{"compound": "YZnIn6", "space_group": "P4/mmm, #123", "method": "OFR2", "density of states within about 0.4 eV of the Fermi level [states/eV per atom]": 0.492}